G0W0@ωB97X-D3(BJ)//ωB97X-D3(BJ) run on gaseous BH2I, name: iodoborane (remark: not checked against measurements) finished: ionisation energy of occupied level 6, counted from the highest, degenerate levels grouped = 21.8 eV
r2SCAN ΔSCF on r2SCAN+rVV10 geometries run on pristine Cu(111), O atom (bonded to C; O-C 1.16 Å; one of 3 alike) of intact adsorbed Ni(CO)4, surface coverage 1.14 nm⁻² (remark: its lab check passed, but had no case like this) finished: BE(O 1s) relative to the Fermi edge with single-line experimental calibration = 531.86 eV